crystal	case	method	remark	result
gaseous SiF3(OCH2CF3)	name: trifluoro(2,2,2-trifluoroethoxy)silane	binary-encounter-Bethe (BEB) theory on G0W0 levels//ωB97X-D3(BJ)	this method missed its lab check	maximum total electron ionization cross section σ_max 13.9 Å²
gaseous Se(iPr)	name: isopropylselenium	binary-encounter-Bethe (BEB) theory on Hartree-Fock orbitals with an ωB97M-V threshold	this method missed its lab check	maximum total electron ionization cross section σ_max 12.1 Å²
gaseous Ir(Me-amd)	name: (N,N'-dimethylacetamidinato)iridium	binary-encounter-Bethe (BEB) theory on G0W0 levels//ωB97X-D3(BJ)	not checked against measurements	maximum total electron ionization cross section σ_max 27.2 Å²; electron impact energy at maximum σ_ion 67 eV
gaseous NbCl4(NHtBu)	name: (tert-butylamido)tetrachloroniobium	binary-encounter-Bethe (BEB) theory on G0W0 levels//ωB97X-D3(BJ)	not checked against measurements	maximum total electron ionization cross section σ_max 32.2 Å²; electron impact energy at maximum σ_ion 71 eV